Calculated properties

1. orthorhombic Ba2CdTe3 in #62: r²SCANh energy of formation -1.7 eV per atom
2. tetragonal Ca3EuO4 in #123: r²SCAN+rVV10 density 4.88 g/cm³, energy above competing phases 32 meV/atom, cohesive energy 5.76 eV/atom, states at Fermi level 0.10 per eV per atom